Task: estimate the ωB97M-V/SMD//B3LYP-D4 result for the aqueous oxidation of the Si-Si bond of SiH3-SiH3 (a cluster model of silicon) by H2O2 (6 further explicit waters, etchant at 1 mol/L, a second alternative to the lowest path found, multistep oxidation) (remark: this method missed its lab check).
Answer: Gibbs free energy barrier at 25 °C (largest rise from the reactants or any preceding minimum) 132.7 kJ mol⁻¹

Q: What does r2SCAN-D4/SMD//B3LYP-D4 give for the splitting of Si(OH)F₂-OSi(OH)₃ (model cluster for SiO₂) at its Si–O bond by aqueous HF with two etchant molecules taking part (1 M pre-complexed etchant, +3 explicit H2O, associative route) (remark: this method missed its lab check)?
A: The Gibbs free energy barrier at 25 °C (largest rise from the reactants or any preceding minimum) is 26.0 kJ mol⁻¹ and the lg(k/s⁻¹) per bond from Eyring theory at 25 °C and c(preassociated etchant) = 1 mol/L is 8.2.

Task: estimate the r2SCAN-D4/SMD//B3LYP-D4 result for the aqueous etching reaction in which HF acts with HCl to split the Si–N bond of Si(NHSiH₃)(NH₂)₂-NHSiH₃ (a model cluster for Si3N4) (1 M pre-complexed etchant, +3 explicit H2O, associative route) (remark: this method missed its lab check; probably overstates the barrier, as another protonated group would leave first; ωB97M-V's Si-N barriers are far below those from measured etch rates).
Answer: Gibbs free energy barrier at 25 °C (largest rise from the reactants or any preceding minimum) 46.6 kJ mol⁻¹ and lg(k/s⁻¹) per bond from Eyring theory at 25 °C and c(preassociated etchant) = 1 mol/L 4.6

Task: estimate the ωB97M-V/C-PCM//B3LYP-D4 result for H₃PO₄-assisted hydrolysis of the Si–N bond of SiH-NH at a corner of the Si₄(NH)₆ cage (silicon nitride cluster model, other corners H-terminated) in aqueous solution (1 M etchant, 3 more waters treated explicitly, associative channel) (remark: this method missed its lab check; rough, as its top isn't a saddle; ωB97M-V's Si-N barriers are far below those from measured etch rates).
Answer: Gibbs free energy barrier at 25 °C (largest rise from the reactants or any preceding minimum) 19.0 kJ mol⁻¹ and log10 of the per-bond transition state theory rate in s⁻¹ at 25 °C in 1 M etchant 9.5

Task: estimate the r2SCAN-D4/SMD//B3LYP-D4 result for Ga–N bond cleavage in GaF₂(H₂O)-NHGa(OH)₂(H₂O) (a cluster model of GaN) by HF₂⁻ in aqueous solution (3 extra explicit H2O, [etchant] = 1 M, incoming ligand coordinates to the metal first) (remark: this method missed its lab check; rough, as its top isn't a saddle; the metal has fewer neighbors than in many solids, so may react far more easily than its film; the metal may hold too few waters; ωB97M-V's barriers on metals are below measured ones; forms with a further bridge, which can be much lower, were left out).
Answer: Gibbs free energy barrier at 25 °C (largest rise from the reactants or any preceding minimum) 60.4 kJ mol⁻¹ and log10 of the per-bond transition state theory rate in s⁻¹ at 25 °C in 1 M etchant 2.2

Task: estimate the ωB97M-V/SMD//B3LYP-D4 result for Si–Si bond scission in SiF₃-Si(SiH₃)(GeH₃)₂ (SiGe cluster model) by aqueous F⁻ (1 M etchant, 3 more waters treated explicitly, associative channel) (remark: this method missed its lab check).
Answer: Gibbs free energy barrier at 25 °C (largest rise from the reactants or any preceding minimum) 47.8 kJ mol⁻¹ and log10 of the per-bond transition state theory rate in s⁻¹ at 25 °C in 1 M etchant 4.4

Task: estimate the ωB97M-V/C-PCM//B3LYP-D4 result for the aqueous cleavage of the Si-B bond of SiH2(OH)-BH3⁻ (a cluster model of boron-doped silicon) by water (helped by H3PO4) (3 additional explicit water molecules, 1 M etchant, direct pathway without adduct formation) (remark: this method missed its lab check).
Answer: Gibbs free energy barrier at 25 °C (largest rise from the reactants or any preceding minimum) 72.8 kJ mol⁻¹ and log10 of the per-bond transition state theory rate in s⁻¹ at 25 °C in 1 M etchant 0.0

Q: What does ωB97M-V/C-PCM//B3LYP-D4 give for Ge-O bond rupture in the SiGe-oxide model cluster Ge(OH)F₂-OSiH₃ by the F⁻ anion in aqueous media (3 additional explicit H₂O, etchant at 1 mol L⁻¹, alternative pathway (associative) rather than the lowest found) (remark: this method missed its lab check)?
A: The Gibbs free energy barrier at 25 °C (largest rise from the reactants or any preceding minimum) is 39.5 kJ mol⁻¹.

Q: What does LC-ωPBE-D3(BJ)/SMD//B3LYP-D4 give for the aqueous etching reaction in which HF acts with H₃PO₄ to split the Si–N bond of Si(OH)₂F-NHSiH₃ (a model cluster for Si3N4) (associative mechanism, not the lowest pathway located, 3 additional explicit waters, preformed etchant complex at 1 mol/L) (remark: this method missed its lab check; ωB97M-V's Si-N barriers are far below those from measured etch rates)?
A: The Gibbs free energy barrier at 25 °C (largest rise from the reactants or any preceding minimum) is 55.0 kJ mol⁻¹.

Q: What does PBE0-D3(BJ)/SMD//B3LYP-D4 give for the aqueous oxidation of the Si-P bond of Si(OH)3-PH2 (a cluster model of phosphorus-doped silicon) by HO2⁻ (3 additional explicit water molecules, 1 M etchant, stepwise oxidation, alternative to the lowest pathway found) (remark: this method missed its lab check)?
A: The Gibbs free energy barrier at 25 °C (largest rise from the reactants or any preceding minimum) is 49.4 kJ mol⁻¹.

Q: What does PBE0-D3(BJ)/SMD//B3LYP-D4 give for H₃PO₄-mediated hydrolytic cleavage of the silicon–hydrogen bond of Si(SiH₃)(OH)₂-H (a molecular model of silicon) in water (1 M etchant, 3 more waters treated explicitly, associative channel) (remark: this method missed its lab check)?
A: The Gibbs free energy barrier at 25 °C (largest rise from the reactants or any preceding minimum) is 78.5 kJ mol⁻¹ and the log10 of the per-bond transition state theory rate in s⁻¹ at 25 °C in 1 M etchant is -1.0.

Task: estimate the ωB97M-V/C-PCM//B3LYP-D4 result for the wet-etch step in which aqueous H₃O⁺ cleaves the Si-Si bond of the Si cluster model SiH(OH)₂-SiH₃ by acid hydrolysis (3 additional explicit water molecules, 1 M etchant, direct pathway without adduct formation) (remark: this method missed its lab check; probably too high, as the hydronium must stay beside the bond).
Answer: Gibbs free energy barrier at 25 °C (largest rise from the reactants or any preceding minimum) 160.1 kJ mol⁻¹ and log10 of the per-bond transition state theory rate in s⁻¹ at 25 °C in 1 M etchant -15.3

Q: What does ωB97M-V/C-PCM//B3LYP-D4 give for the cleavage of the Si–Si bond in the Si cluster model Si(SiH₃)(OH)₂-SiH₃ by HF in water (1 further explicit water, [etchant] = 1 M, associative path, not the lowest found) (remark: this method missed its lab check)?
A: The Gibbs free energy barrier at 25 °C (largest rise from the reactants or any preceding minimum) is 113.0 kJ mol⁻¹.

Q: What does ωB97M-V/SMD//B3LYP-D4 give for NH₃-mediated hydrolytic cleavage of the silicon–hydrogen bond of Si(SiH₃)₂(OH)-H (a molecular model of silicon) in water (1 M etchant, 3 more waters treated explicitly, associative channel) (remark: this method missed its lab check; rough, as its top isn't a saddle)?
A: The Gibbs free energy barrier at 25 °C (largest rise from the reactants or any preceding minimum) is 72.6 kJ mol⁻¹, the log10 of the per-bond transition state theory rate in s⁻¹ at 25 °C in 1 M etchant is 0.1 and the log10 of the bimolecular Eyring rate constant per bond (L mol⁻¹ s⁻¹, 25 °C, dilute limit) is 0.1.

Task: estimate the ωB97M-V/C-PCM//B3LYP-D4 result for In–O bond scission in InCl₂(H₂O)-OIn(OH)₂(H₂O), a molecular model of In₂O₃, via acidic hydrolysis with H₃O⁺ in water (1 M etchant, +3 explicit H2O, hydrolytic cleavage) (remark: this method missed its lab check; the metal has fewer neighbors than in many solids, so may react far more easily than its film; the metal may hold too few waters; ωB97M-V's barriers on metals are below measured ones; forms with a further bridge, which can be much lower, were left out).
Answer: Gibbs free energy barrier at 25 °C (largest rise from the reactants or any preceding minimum) 58.4 kJ mol⁻¹ and log10 of the per-bond transition state theory rate in s⁻¹ at 25 °C in 1 M etchant 2.6

Task: estimate the ωB97M-V/C-PCM//B3LYP-D4 result for the aqueous cleavage of the Si-N bond of Si(NH2)2(OH)-N(SiH3)2 (a cluster model of silicon nitride) by HO2⁻ (keeping its O-O bond) (3 further explicit waters, etchant at 1 mol/L, an alternative to the lowest path found, associative path) (remark: this method missed its lab check; ωB97M-V's Si-N barriers are far below those from measured etch rates).
Answer: Gibbs free energy barrier at 25 °C (largest rise from the reactants or any preceding minimum) 65.7 kJ mol⁻¹